First-principles data

With r2SCAN meta-GGA, we obtain for Y2ZrPd3Al3 (Amm2) a net spin moment of 0.00 μ_B/atom.
Calculations on Y3ZnN (Pnma) with r2SCAN meta-GGA yield a net spin moment of 0.00 μ_B/atom.
Calculations on MnRhAl2 (P4/mmm) with r2SCAN meta-GGA yield a net spin moment of 0.65 μ_B/atom.
With r2SCAN meta-GGA, we obtain for Sc2Ru12P7 (P-6) a net spin moment of 0.00 μ_B/atom.
With r2SCAN meta-GGA, we obtain for Ta4Co2N (Fd-3m) a net spin moment of 0.43 μ_B/atom.
With r2SCAN meta-GGA, we obtain for Ti6TlBi (Pm-3) a net spin moment of 0.84 μ_B/atom.
With r2SCAN+rVV10, we obtain for RbPb2Sn2 (I4/mmm) a net spin moment of 0.00 μ_B/atom.
With r2SCAN meta-GGA, we obtain for Y3U2Ru4 (C2/m) a net spin moment of 0.00 μ_B/atom.
With rev-vdW-DF2, we obtain for ZrSeS (P-3m1) a net spin moment of 0.00 μ_B/atom.
Calculations on Rh4SnSb (Cmcm) with r2SCAN meta-GGA yield a net spin moment of 0.00 μ_B/atom.
Calculations on Pd5Zn2P (Pbam) with r2SCAN meta-GGA yield a net spin moment of 0.00 μ_B/atom.
Calculations on SrSc2S4 (Pnma) with r2SCAN+rVV10 yield a net spin moment of 0.00 μ_B/atom.
With r2SCAN+rVV10, we obtain for Sn3S4 (C2/m) a net spin moment of 0.00 μ_B/atom.
Calculations on orthorhombic TmCoO3 with r2SCAN+U (remark: 4f moments left out) yield a net spin moment of 0.00 μ_B/atom.
With r2SCAN meta-GGA, we obtain for InZr4N3 (P63/mmc) a net spin moment of 0.00 μ_B/atom.
Calculations on ScRu4Sn3 (Im-3m) with r2SCAN meta-GGA yield a net spin moment of 0.00 μ_B/atom.
With r2SCAN meta-GGA, we obtain for K3SbTe3 (P213) a net spin moment of 0.00 μ_B/atom.
Calculations on Sr2YTaO6 (I4/m) with r2SCAN+rVV10 yield a net spin moment of 0.00 μ_B/atom.
Calculations on La3WO7 (Pnma) with HSE06 hybrid DFT yield a net spin moment of 0.09 μ_B/atom.
With DFT (PBEsol), we obtain for InGeTe (R-3m) a net spin moment of 0.00 μ_B/atom.
Calculations on Co2ZrO6 (P-31m) with r2SCAN meta-GGA yield a net spin moment of 0.22 μ_B/atom.
With HSE06 hybrid DFT, we obtain for La2Zn2O5 (Pnma) a net spin moment of 0.00 μ_B/atom.
Calculations on Zr2Pd3P3 (Pnma) with r2SCAN meta-GGA yield a net spin moment of 0.00 μ_B/atom.
Calculations on Sr3MgTa2O9 (P-3m1) with r2SCAN meta-GGA yield a net spin moment of 0.00 μ_B/atom.